{"compound": "amorphous Ga-Zn oxide (Ga:Zn = 1:1)", "system": "O atom (neighbours Ga at 1.83 Å (which has 4 O), Zn at 1.94 Å (4 O), Zn at 1.99 Å (4 O)), defect-free, quenched sample 7", "method": "HSE06 ΔSCF on r²SCAN geometries", "remark": "not checked against measurements; a learned potential made the glass", "O 1s BE shift vs. mean O BE of the defect-free film [eV]": -0.32}
{"compound": "O₂* → 2 O* on CO-precovered Ru(0001) (9.8 CO/nm²)", "system": "cell cross-section 1.02 nm^2", "method": "optB88-vdW//rev-vdW-DF2", "remark": "not checked against measurements", "energy change of the surface reaction, each species adsorbed on its own [eV]": -3.32}